| compound | space group | method | long-time d-shell moment in the paramagnet (maximum over sites) [μ_B] | largest unscreened (instantaneous) d-shell local moment [μ_B] |
|---|---|---|---|---|
| Nb2Cr3Si | R-3m, #166 | PBEsol+DMFT | 0.117 | 1.944 |